formula & system & theory & remark & optical effective mass along c (undoped host with as many electrons in rigid bands) [m_e] & optical effective mass perpendicular to c (undoped host with as many electrons in rigid bands) [m_e] \\
\hline
rutile GeO2 (P42/mnm) with Ta on 2.08% of the Ge sites (7.5×10²⁰ cm⁻³) & periodic array of neutral dopants, at the undoped r2SCAN lattice, no spin-orbit coupling & r2SCAN & the same calculation in HSE06 missed its lab check; dopant states pin the Fermi level, so the carrier count is an estimate & 0.281 & 0.356 \\
Si$_{3}$Ge:As (P-4m2, [As] = 3.8×10²⁰ cm⁻³, 1.04% of Si sites) & long-range-ordered alloy, q = 0 dopant with periodic images, nearest neighbors 2 Si and 2 Ge, r2SCAN lattice of the undoped host, site point group mm2, no SOC & LAK on r²SCAN geometries & the same calculation in HSE06 missed its lab check; another form is close in energy, and other methods may prefer it & 0.368 & 0.487 \\